Computed values

Sc3CoIn2 in P4/mmm; PBEsol; mean density of states in a window of roughly ±0.2 eV centred on E_F 0.558 states/eV per atom; largest local magnetic moment (spin contribution) 0.669 μB; μ_orb of the most magnetic element 0.035 μB; spin polarisation in the vicinity of the Fermi level -10.41 %
K2 Te5 in C2/m; LDA (remark: doubtful: it includes the strain energy of another functional's geometry); E_f -0.49 eV atom⁻¹
Ag1 Cu1 Ge1 Hg1 Te4 in I4̄, +0.8% uniaxial strain along [110]; HSE06; calculated bandgap energy 0.20 eV
C1 Ge1 Si2 in Cm, +1.5% biaxial strain in the (001) plane; LAK; mean density of states in a window of roughly ±0.4 eV centred on E_F 0.047 states/eV per atom
Fe1 O1 Se1 in P2₁/c; r2SCAN; volume per atom 11.9 A^3/atom
C6H2B2Cl2Se4 in P-1, -2% biaxial strain in the (001) plane; rVV10; m_e* 1.05 m_e
As2 Fe1 Pd1 Sr1 in F222, +2.4% uniaxial strain along [001]; PBEsol; magnetic moment per atom 0.00 μ_B/atom
HfSnPt2Te8 in C2/m; MS1 (remark: doubtful: it includes the strain energy of another functional's geometry); E_f -0.45 eV atom⁻¹